DFT results

Ca$_2$MgNi$_4$Sn$_3$ (space group #115) was studied in r2SCAN-L (remark: doubtful: it includes the strain energy of another functional's geometry), where its heat of formation equals -0.36 eV/atom.